First-principles data

- V₂SnSrO₈ in C2/c, hydrogen at an interstitial site, growth conditions giving the lowest defect formation energy: r²SCAN with HSE06 band edges midgap formation energy -0.06 eV
- (111) fluorite-type cobaltous fluoride surface, outermost layer F, subsurface Co: r²SCAN+U local magnetic moment of the topmost Co atoms 2.70 μB
- VMgBiO₅ in P2₁/c, lead substitutional on bismuth: HSE06 hybrid DFT (remark: further charges may be stable) (+/-) thermodynamic transition level above the valence band edge 1.22 eV, (+/-) thermodynamic transition level below the conduction band edge 3.18 eV
- (101̄) VSe₄ surface in C2/c, outermost layer Se, subsurface 2 Se and Se: r²SCAN+rVV10 mean in-plane tensile surface stress 0.1 N/m
- (111) rock-salt neodymium monobismuthide surface, outermost layer a half layer of Nd, subsurface Bi: r²SCAN+rVV10 Nd surface-atom displacement along the outward normal, referenced to the slab center -0.47 Å
- (001) Pd₃B surface in Pnma, outermost layer B, subsurface Pd: r2SCAN meta-GGA γ_surf 1.48 J/m^2
- α-Cu2P2O7 in C2/c, (001) surface, ending in Cu over 2 O: r2SCAN meta-GGA empty surface state depth below E_C 0.21 eV, mean in-plane tensile surface stress -1.5 N/m
- SnAg₂Te₂Se in Cmc2₁, hydrogen at an interstitial site, growth conditions giving the lowest defect formation energy: r²SCAN+rVV10 with HSE06 band edges (remark: further charges may be stable) midgap formation energy 1.32 eV
- (0001) rhombohedral gadolinium oxide fluoride surface, outermost layer F, subsurface Gd: r2SCAN meta-GGA F surface-atom displacement along the outward normal, referenced to the slab center -0.02 Å
- HfZrO4 in Pc, Ga on Hf's site next to Y on Zr's site, an ordered alloy: HSE06 hybrid DFT total magnetic moment in charge state 0 0 μB, total magnetic moment in charge state -2 0 μB
- double perovskite RuHoBa₂O₆, neutral oxygen vacancy, O-rich chemical potentials: r2SCAN meta-GGA unrelaxed formation energy E_f 4.76 eV
- InMg₂CuS₄ in I4̄2m, sulfur vacancy, growth conditions giving the lowest defect formation energy: r²SCAN with HSE06 band edges midgap formation energy 2.00 eV
- zinc-blende gallium monoarsenide, arsenic vacancy next to a gallium vacancy: HSE06 hybrid DFT total magnetic moment in charge state +1 1 μB, total magnetic moment in charge state 0 0 μB, total magnetic moment in charge state -2 0 μB
- diniobium pentoxide (Nb₂O₅) in P1, molybdenum substitutional on niobium, at (0.71, 0.47, 0.0), Wyckoff 1a: HSE06 hybrid DFT (remark: further charges may be stable) (+/0) thermodynamic transition level above the valence band edge 2.73 eV, (+/0) thermodynamic transition level below the conduction band edge 0.32 eV
- (110) ordered SrTe₀.₂Se₀.₈ surface in I4/m, outermost layer SrTe, subsurface SrSe, from the bulk band edges: HSE06 hybrid DFT valence band maximum below the vacuum level 5.50 eV
- CrVO4-type indium orthophosphate, indium interstitial: r²SCAN with HSE06 band edges (remark: further charges may be stable) PL band width W(300 K) for hole capture by the +1 state 0.72 eV